First-principles data

LaFeSnN (space group P4/nmm), spins ferromagnetic | DFT (r2SCAN) | total magnetic moment per atom: 0.61 μ_B/atom
Na3 O4 Sb1 (space group #217) | DFT (PBEsol) | calculated band gap: 2.10 eV
S3 Se2 Sn1 Te1 Zn5 (space group #8) | PET-OMat-S (machine-learned potential) | volume per atom: 24.5 Å^3/atom
Ir5Pd (space group Cmmm) | SevenNet-l3i5 (machine-learned potential) | min. optical phonon freq. at Γ (imag. as negative): 68.50 cm^-1
Al2 As3 In4 Sb3 (space group #115), +2.4% biaxial strain in (001), no Poisson relaxation | hybrid DFT (HSE06) | calculated band gap: 0.21 eV
Cd3 Se2 Sn2 Te3 (space group #12), biaxial ε∥ = -1.5%, (001) plane | DFT (r2SCAN) | mean density of states in a window of roughly ±0.2 eV centred on EF: 0.091 states/eV per atom | strain energy Es: 3.226 meV per atom | half-trace of the in-plane stress tensor (compression negative): -1.256 GPa
Pt5SnSb (space group P4/mmm), at 12 GPa | OFR2 | volume per atom: 16.5 Å^3/atom
Cu5S4Te (space group I-4) | MACE-MPA-0 (machine-learned potential) | min. optical phonon freq. at Γ (imag. as negative): 66.56 cm^-1